Calculations on an F atom (bonded to Al of the surface) of reacted WF6 (split into F5W (on Al and O) and F (on Al)) on bare non-crystalline Al2O3 (adsorbate coverage of 0.90 per nm²) with r2SCAN+rVV10 (remark: one small patch, and a learned potential made the glass; other products may be lower) yield a bond length between adsorbate F and surface Al of 1.71 Å and a Δz above the uppermost heavy atom of the adsorbate-free surface of -0.3 Å.